First-principles data

r2SCAN meta-GGA predicts that tetragonal NbPd<sub>9</sub>Sn<sub>2</sub> (space group P4/mmm) has a colour CIELAB (L*) of 84, a colour CIELAB (a*) of -3, a colour CIELAB (b*) of 6 and a colour CIELAB (C*) of 6.
r2SCAN meta-GGA predicts that Ba2Mg6Ag3 (space group P-62m) has a colour CIELAB (L*) of 88, a colour CIELAB (a*) of 1, a colour CIELAB (b*) of -1 and a colour CIELAB (C*) of 1.
r2SCAN meta-GGA predicts that rhombohedral SrAg<sub>4</sub>Bi<sub>2</sub> (space group R-3m) has a colour CIELAB (L*) of 77, a colour CIELAB (a*) of -1, a colour CIELAB (b*) of 6 and a colour CIELAB (C*) of 6.
r2SCAN meta-GGA predicts that orthorhombic Y<sub>2</sub>PdAu<sub>8</sub> (space group Immm) has a colour CIELAB (L*) of 78, a colour CIELAB (a*) of -2, a colour CIELAB (b*) of 3 and a colour CIELAB (C*) of 4.
r2SCAN meta-GGA gives hexagonal Sc<sub>4</sub>GaSnC<sub>2</sub> (space group P-6m2) a colour CIELAB (L*) of 77, a colour CIELAB (a*) of -2, a colour CIELAB (b*) of 12 and a colour CIELAB (C*) of 12.
r2SCAN meta-GGA predicts that orthorhombic Al<sub>5</sub>Ge (space group Cmmm) has a colour CIELAB (L*) of 96, a colour CIELAB (a*) of 0.00, a colour CIELAB (b*) of -1 and a colour CIELAB (C*) of 1.
r2SCAN meta-GGA predicts that cubic ZrNi<sub>4</sub>Ga (space group F-43m) has a colour CIELAB (L*) of 77, a colour CIELAB (a*) of 2, a colour CIELAB (b*) of -3 and a colour CIELAB (C*) of 4.
r2SCAN meta-GGA gives monoclinic La<sub>2</sub>Rh<sub>2</sub>Ga (space group C2/c) a colour CIELAB (L*) of 76, a colour CIELAB (a*) of 2, a colour CIELAB (b*) of -1 and a colour CIELAB (C*) of 2.